Relaxed structures from a DFT study of P on B's site at the As core of the 90° Shockley partial in BAs (F-43m)

They can include metastable forms and reference structures, such as a clean host or a free molecule. Learned potentials proposed many of the starting structures, and made any amorphous part.

The defect in the dipole's cell (As288B287P, charge -3, net moment 1 μB), relaxed in r2SCAN:
576
Lattice="16.5858 -16.6472 0.0114 18.557 16.6472 -0.0169 0 0 13.5337" pbc="T T T"
As 17.337 -14.211 0.029
B 19.245 -13.497 0.027
As 13.278 -11.466 0.015
As 19.155 -11.426 0.017
B 15.231 -10.752 0.018
B 21.071 -10.703 0.011
As 9.283 -8.688 0.011
As 15.199 -8.668 0.014
As 21.042 -8.65 0.007
B 17.157 -7.974 0.013
As 17.176 -5.897 0.014
B 24.933 -5.258 0.006
B 7.259 -5.172 0.008
B 13.262 -5.18 0.009
B 19.136 -5.208 0.011
As 24.978 -3.212 0.013
As 30.663 -3.237 0.013
As 7.195 -3.08 0.003
As 13.34 -3.093 0.011
As 19.216 -3.136 0.016
B 26.908 -2.57 0.015
B 21.178 -2.452 0.011
B 3.224 -2.43 0.028
B 15.352 -2.42 0.013
As 21.33 -0.372 0.026
As 32.347 -0.39 0.014
As 15.566 -0.345 0.028
B 30.379 0.245 0.021
B 17.549 0.344 0.018
B 23.292 0.297 0.021
As 29.976 2.319 0.01
As 17.786 2.418 0.013
As 6.494 2.49 0.006
As 12.06 2.554 0.023
B 19.775 3.111 0.013
B 25.775 3.085 0.008
B 31.92 3.098 0.009
B 13.996 3.177 0.008
As 14.075 5.227 0.003
As 19.886 5.188 0.008
As 25.823 5.167 0.008
B 27.834 5.835 0
B 16.02 5.9 0.004
B 21.869 5.874 0.008
As 16.055 7.959 0.003
As 21.904 7.96 0.004
B 12.197 8.637 -0.007
B 17.997 8.657 0.002
B 23.873 8.658 0.004
As 12.192 10.672 -0.006
As 17.982 10.727 0.002
As 23.86 10.752 0
B 14.118 11.366 0
B 19.92 11.429 0.003
As 19.848 13.505 0.007
B 15.959 14.171 0.003
As 27.223 -0.544 0.133
As 3.009 -0.339 0.076
B 1.02 0.349 0.05
B 6.748 0.394 0.079
B 11.6 0.57 0.298
B 9.949 0.566 0.993
As 9.326 2.543 1.525
B 10.282 -5.128 1.648
As 10.305 -3.01 1.59
B 7.364 5.973 1.641
As 14.409 -14.231 1.713
B 16.334 -13.509 1.716
As 16.237 -11.437 1.709
As 22.043 -11.394 1.693
B 12.253 -10.797 1.705
B 18.172 -10.734 1.707
As 12.235 -8.684 1.697
As 18.138 -8.663 1.703
As 23.934 -8.643 1.675
B 8.291 -7.968 1.705
B 14.209 -7.977 1.706
B 20.079 -7.962 1.7
B 25.876 -7.992 1.688
As 25.878 -5.961 1.692
As 14.228 -5.882 1.707
As 20.098 -5.897 1.701
As 8.293 -5.843 1.694
B 27.815 -5.318 1.699
B 16.209 -5.2 1.708
B 22.047 -5.214 1.693
As 27.824 -3.293 1.707
As 4.25 -3.103 1.72
As 16.291 -3.12 1.714
As 22.12 -3.147 1.698
B 29.725 -2.564 1.708
B 24.074 -2.483 1.699
B 6.206 -2.366 1.731
B 12.385 -2.357 1.684
B 18.277 -2.432 1.711
As 29.492 -0.527 1.717
As 18.453 -0.356 1.724
As 24.232 -0.405 1.694
B 20.435 0.335 1.724
B 26.204 0.272 1.711
B 33.256 0.331 1.707
B 14.686 0.361 1.729
As 26.729 2.307 1.693
As 14.894 2.437 1.702
As 20.726 2.405 1.706
As 3.646 2.454 1.711
B 28.868 2.947 1.69
B 16.856 3.121 1.705
B 22.765 3.074 1.705
B 5.521 3.197 1.69
B 11.176 3.309 1.682
As 28.828 5.094 1.689
As 16.962 5.193 1.697
As 22.85 5.166 1.7
As 11.204 5.313 1.687
B 13.142 5.936 1.691
B 18.925 5.888 1.698
B 24.847 5.855 1.709
As 13.161 7.972 1.69
As 18.966 7.964 1.695
As 24.872 7.964 1.699
B 15.096 8.651 1.695
B 20.925 8.661 1.695
As 15.081 10.703 1.697
As 20.914 10.744 1.696
B 17.002 11.416 1.694
B 22.867 11.457 1.695
As 16.932 13.484 1.695
B 18.843 14.196 1.697
As 18.636 16.288 1.706
As 12.724 -0.285 1.768
B 3.98 0.375 1.776
As 6.043 -0.265 1.872
As 9.844 -0.238 3.028
B 8.35 3.282 3.248
B 9.405 -2.3 3.291
As 8.332 5.304 3.31
As 17.336 -14.209 3.41
B 19.245 -13.493 3.41
As 13.286 -11.46 3.397
As 19.154 -11.426 3.399
B 15.237 -10.749 3.399
B 21.073 -10.717 3.391
As 9.28 -8.694 3.392
As 15.204 -8.667 3.396
As 21.042 -8.659 3.389
B 11.25 -7.962 3.384
B 17.161 -7.972 3.395
B 22.973 -7.969 3.373
As 17.183 -5.895 3.395
As 22.982 -5.925 3.383
As 11.257 -5.842 3.368
B 24.922 -5.282 3.38
B 13.251 -5.166 3.399
B 19.144 -5.202 3.393
B 7.311 -5.113 3.396
As 24.953 -3.249 3.388
As 30.654 -3.212 3.407
As 13.307 -3.069 3.409
As 19.23 -3.13 3.395
As 7.302 -2.976 3.393
B 26.877 -2.601 3.392
B 3.206 -2.433 3.404
B 15.334 -2.413 3.409
B 21.196 -2.443 3.394
As 26.803 -0.581 3.426
As 21.385 -0.369 3.405
As 32.352 -0.378 3.4
As 2.982 -0.341 3.422
As 15.536 -0.338 3.449
B 17.534 0.347 3.426
B 23.369 0.283 3.419
B 30.385 0.281 3.387
B 1.008 0.351 3.406
B 11.785 0.395 3.443
As 23.721 2.35 3.414
As 17.786 2.42 3.399
As 29.99 2.352 3.377
As 12.023 2.482 3.371
As 6.472 2.559 3.396
B 25.815 2.999 3.417
B 13.972 3.14 3.39
B 19.777 3.114 3.395
B 31.934 3.108 3.38
As 25.841 5.121 3.405
As 14.062 5.206 3.383
As 19.888 5.192 3.389
B 27.84 5.826 3.385
B 16.012 5.887 3.388
B 21.874 5.879 3.388
B 10.251 5.975 3.371
As 10.254 7.999 3.377
As 16.05 7.95 3.385
As 21.913 7.97 3.385
B 12.198 8.644 3.381
B 17.992 8.652 3.386
B 23.888 8.68 3.385
As 12.192 10.678 3.383
As 17.978 10.724 3.385
As 23.887 10.787 3.383
B 14.114 11.382 3.393
B 19.914 11.426 3.385
As 19.839 13.502 3.386
B 15.957 14.178 3.389
B 6.931 0.564 3.696
B 8.573 0.56 4.403
As 9.189 2.525 4.926
As 10.291 -3.011 5.041
B 7.371 5.96 5.027
As 14.402 -14.23 5.101
B 16.331 -13.512 5.102
As 16.235 -11.439 5.094
As 22.039 -11.387 5.091
B 12.281 -10.761 5.087
B 18.171 -10.737 5.092
As 12.252 -8.666 5.078
As 18.135 -8.666 5.088
As 23.938 -8.647 5.06
B 8.29 -7.976 5.085
B 14.22 -7.967 5.086
B 20.075 -7.969 5.082
B 25.875 -7.979 5.075
As 8.292 -5.852 5.083
As 14.237 -5.88 5.084
As 20.092 -5.907 5.084
As 25.874 -5.948 5.08
B 27.814 -5.3 5.082
B 16.218 -5.198 5.086
B 22.034 -5.228 5.077
B 10.275 -5.132 5.065
As 27.803 -3.267 5.083
As 22.105 -3.173 5.083
As 4.23 -3.12 5.086
As 16.304 -3.121 5.089
B 24.043 -2.537 5.083
B 29.675 -2.506 5.085
B 6.164 -2.369 5.083
B 12.334 -2.352 5.122
B 18.291 -2.43 5.087
As 24.32 -0.514 5.087
As 18.485 -0.355 5.096
As 29.518 -0.411 5.087
B 20.462 0.338 5.088
B 27.558 0.291 5.081
B 33.271 0.336 5.095
B 3.857 0.371 5.126
As 26.985 2.329 5.08
As 14.877 2.437 5.092
As 20.724 2.41 5.085
As 3.641 2.46 5.092
B 16.85 3.117 5.086
B 22.746 3.088 5.082
B 28.959 3.067 5.08
B 5.523 3.216 5.092
B 11.126 3.181 5.058
As 11.175 5.241 5.058
As 16.96 5.191 5.08
As 22.845 5.172 5.079
As 28.879 5.155 5.075
B 13.121 5.901 5.072
B 18.923 5.885 5.08
B 24.844 5.853 5.076
As 13.15 7.95 5.071
As 18.965 7.96 5.077
As 24.87 7.961 5.074
B 15.09 8.637 5.075
B 20.923 8.656 5.076
As 15.08 10.692 5.075
As 20.909 10.738 5.075
B 17.001 11.414 5.077
B 22.859 11.448 5.072
As 16.937 13.487 5.078
B 18.851 14.197 5.081
As 18.662 16.292 5.093
As 5.806 -0.286 5.174
As 12.488 -0.261 5.244
B 14.563 0.368 5.15
As 8.679 -0.266 6.406
As 11.271 -5.864 6.75
B 9.138 -2.33 6.665
As 26.788 -0.58 6.731
B 25.815 2.999 6.743
B 8.347 3.261 6.66
As 25.84 5.121 6.749
As 8.323 5.289 6.714
B 10.249 5.955 6.747
As 17.336 -14.21 6.798
B 19.245 -13.497 6.794
As 13.285 -11.458 6.784
As 19.155 -11.427 6.785
B 15.237 -10.747 6.787
B 21.069 -10.704 6.778
As 9.281 -8.693 6.778
As 15.203 -8.664 6.781
As 21.04 -8.653 6.774
B 11.255 -7.973 6.767
B 17.161 -7.97 6.781
B 22.972 -7.967 6.757
As 17.18 -5.894 6.781
As 22.982 -5.924 6.766
B 24.921 -5.281 6.778
B 7.259 -5.172 6.774
B 13.262 -5.181 6.775
B 19.143 -5.203 6.778
As 24.953 -3.249 6.776
As 30.652 -3.213 6.765
As 7.195 -3.08 6.769
As 13.34 -3.093 6.777
As 19.227 -3.13 6.781
B 26.876 -2.6 6.773
B 3.225 -2.429 6.794
B 15.352 -2.42 6.778
B 21.194 -2.443 6.774
As 21.381 -0.368 6.772
As 32.348 -0.379 6.783
As 3.01 -0.338 6.843
As 15.565 -0.345 6.792
B 17.547 0.344 6.778
B 23.365 0.282 6.753
B 30.382 0.282 6.787
B 1.022 0.351 6.817
B 6.748 0.394 6.846
As 23.72 2.35 6.751
As 17.786 2.418 6.777
As 29.989 2.352 6.786
As 6.494 2.49 6.774
As 12.06 2.554 6.79
B 19.775 3.112 6.775
B 31.933 3.11 6.782
B 13.995 3.177 6.775
As 14.075 5.227 6.769
As 19.885 5.188 6.772
B 27.839 5.827 6.763
B 16.019 5.899 6.77
B 21.869 5.872 6.771
As 10.252 7.988 6.751
As 16.055 7.958 6.767
As 21.905 7.959 6.769
B 12.196 8.638 6.759
B 17.996 8.657 6.768
B 23.873 8.661 6.763
As 12.191 10.674 6.759
As 17.983 10.728 6.768
As 23.86 10.754 6.763
B 14.112 11.379 6.755
B 19.92 11.43 6.769
As 19.849 13.506 6.773
B 15.954 14.177 6.764
B 11.599 0.57 7.065
B 9.949 0.567 7.76
As 9.326 2.543 8.292
As 23.935 -8.642 8.442
B 10.282 -5.128 8.415
As 10.305 -3.01 8.357
B 12.385 -2.357 8.45
B 11.176 3.309 8.45
B 24.847 5.855 8.445
B 7.364 5.973 8.408
As 24.872 7.963 8.448
As 14.409 -14.231 8.486
B 16.334 -13.509 8.487
As 16.237 -11.437 8.478
As 22.043 -11.394 8.46
B 12.253 -10.797 8.474
B 18.172 -10.734 8.475
As 12.235 -8.684 8.466
As 18.138 -8.663 8.471
B 8.291 -7.968 8.468
B 14.209 -7.977 8.474
B 20.079 -7.962 8.468
B 25.876 -7.992 8.459
As 25.878 -5.961 8.464
As 14.228 -5.882 8.474
As 20.098 -5.897 8.469
As 8.293 -5.843 8.46
B 27.815 -5.317 8.465
B 16.209 -5.2 8.473
B 22.047 -5.214 8.461
As 27.824 -3.292 8.458
As 4.25 -3.103 8.486
As 16.291 -3.12 8.478
As 22.12 -3.147 8.467
B 29.725 -2.564 8.463
B 24.074 -2.483 8.466
B 6.205 -2.366 8.497
B 18.277 -2.432 8.473
As 29.491 -0.527 8.458
As 18.452 -0.356 8.477
As 24.231 -0.405 8.476
As 12.724 -0.285 8.534
B 20.434 0.335 8.459
B 26.205 0.272 8.452
B 33.256 0.331 8.475
B 3.98 0.375 8.544
B 14.686 0.361 8.494
As 26.729 2.307 8.467
As 14.894 2.437 8.468
As 20.726 2.405 8.464
As 3.646 2.454 8.479
B 28.868 2.947 8.47
B 16.856 3.122 8.469
B 22.765 3.074 8.46
B 5.521 3.197 8.457
As 28.828 5.095 8.461
As 16.962 5.193 8.463
As 22.85 5.166 8.459
As 11.204 5.313 8.454
B 13.142 5.936 8.457
B 18.925 5.888 8.463
As 13.161 7.973 8.455
As 18.966 7.964 8.461
B 15.096 8.651 8.455
B 20.925 8.661 8.46
As 15.081 10.703 8.452
As 20.914 10.744 8.461
B 17.002 11.416 8.457
B 22.867 11.457 8.459
As 16.932 13.484 8.457
B 18.843 14.196 8.461
As 18.636 16.288 8.472
As 6.043 -0.265 8.639
As 9.845 -0.238 9.795
As 27.224 -0.542 10.031
B 8.35 3.281 10.015
B 22.978 -7.964 10.141
As 11.258 -5.84 10.135
B 9.406 -2.3 10.057
B 23.294 0.296 10.15
As 12.023 2.482 10.137
As 14.063 5.206 10.149
As 25.823 5.166 10.146
As 8.332 5.304 10.078
B 27.834 5.835 10.148
B 21.874 5.88 10.15
B 10.252 5.974 10.139
As 10.254 7.998 10.146
As 16.049 7.952 10.149
As 21.913 7.971 10.149
B 12.198 8.643 10.147
B 23.889 8.677 10.145
As 12.194 10.676 10.148
As 23.888 10.785 10.146
B 14.119 11.368 10.149
As 17.336 -14.21 10.178
B 19.245 -13.493 10.177
As 13.278 -11.469 10.166
As 19.155 -11.426 10.167
B 15.232 -10.754 10.167
B 21.075 -10.715 10.158
As 9.281 -8.689 10.159
As 15.201 -8.671 10.163
As 21.044 -8.657 10.156
B 11.25 -7.959 10.151
B 17.158 -7.976 10.162
As 17.178 -5.899 10.162
As 22.989 -5.916 10.15
B 24.933 -5.26 10.152
B 13.251 -5.165 10.165
B 19.137 -5.208 10.16
B 7.311 -5.113 10.162
As 24.978 -3.212 10.151
As 30.665 -3.235 10.159
As 13.307 -3.069 10.175
As 19.22 -3.136 10.161
As 7.301 -2.976 10.159
B 26.908 -2.569 10.15
B 21.18 -2.452 10.157
B 3.205 -2.434 10.17
B 15.334 -2.413 10.174
As 21.333 -0.372 10.151
As 32.35 -0.389 10.169
As 2.981 -0.342 10.188
As 15.536 -0.338 10.213
B 30.381 0.244 10.153
B 1.006 0.35 10.173
B 17.534 0.346 10.186
B 11.786 0.394 10.209
As 29.975 2.319 10.153
As 17.786 2.42 10.163
As 23.706 2.367 10.179
As 6.472 2.558 10.163
B 13.973 3.14 10.156
B 19.776 3.113 10.156
B 25.775 3.084 10.153
B 31.921 3.096 10.153
As 19.888 5.192 10.153
B 16.012 5.888 10.153
B 17.992 8.652 10.152
As 17.977 10.723 10.15
B 19.914 11.426 10.151
As 19.837 13.501 10.152
B 15.961 14.172 10.151
B 6.931 0.563 10.463
B 8.573 0.559 11.17
As 9.19 2.525 11.693
As 12.248 -8.668 11.844
As 23.939 -8.645 11.827
B 20.07 -7.975 11.849
B 25.875 -7.976 11.842
As 25.879 -5.943 11.847
B 27.817 -5.3 11.849
B 22.022 -5.245 11.844
B 10.275 -5.13 11.832
As 27.827 -3.27 11.85
As 22.075 -3.199 11.849
As 10.292 -3.01 11.808
B 24.015 -2.582 11.85
B 6.163 -2.37 11.85
As 26.862 2.518 11.847
B 28.944 3.032 11.847
B 22.731 3.097 11.849
B 11.127 3.18 11.825
As 28.864 5.144 11.841
As 11.176 5.239 11.825
As 16.961 5.192 11.847
As 22.84 5.18 11.846
B 13.122 5.901 11.839
B 18.925 5.884 11.846
B 24.836 5.87 11.843
B 7.372 5.961 11.794
As 13.15 7.95 11.837
As 18.965 7.96 11.844
As 24.867 7.97 11.841
B 15.09 8.635 11.842
B 20.924 8.655 11.843
As 15.081 10.689 11.841
As 20.909 10.737 11.841
B 17.002 11.411 11.843
B 22.86 11.444 11.839
As 16.936 13.482 11.845
B 18.849 14.195 11.848
As 14.398 -14.239 11.867
B 16.327 -13.517 11.869
As 16.231 -11.443 11.861
As 22.04 -11.386 11.858
B 12.273 -10.766 11.854
B 18.167 -10.741 11.859
As 18.131 -8.671 11.855
B 8.289 -7.972 11.852
B 14.217 -7.969 11.853
As 14.235 -5.881 11.851
As 20.082 -5.917 11.851
As 8.292 -5.849 11.85
B 16.215 -5.2 11.853
As 4.23 -3.122 11.853
As 16.3 -3.123 11.856
B 29.731 -2.563 11.852
B 12.335 -2.351 11.889
B 18.284 -2.432 11.854
As 24.003 -0.562 11.853
As 29.52 -0.523 11.854
As 18.472 -0.356 11.863
As 5.806 -0.287 11.941
B 20.441 0.339 11.855
P 26.098 0.271 11.85
B 33.267 0.327 11.861
B 3.856 0.37 11.893
B 14.567 0.368 11.917
As 14.878 2.437 11.859
As 20.716 2.411 11.852
As 3.641 2.46 11.859
B 16.851 3.117 11.853
B 5.524 3.216 11.859
As 18.659 16.289 11.86
As 12.49 -0.261 12.011
As 8.679 -0.266 13.173
B 9.138 -2.33 13.432
B 8.347 3.261 13.426
B 11.255 -7.97 13.533
B 22.977 -7.961 13.523
As 11.271 -5.862 13.517
As 22.989 -5.915 13.533
As 23.705 2.368 13.52
As 8.323 5.289 13.481
B 10.249 5.954 13.513
As 10.253 7.987 13.517
